Computed values

[HSE06 hybrid DFT] ordered K0.75Li0.25Si [No. 62], (101) surface plane, 2 K termination above K, from the bulk band edges: ionization potential = 2.99 eV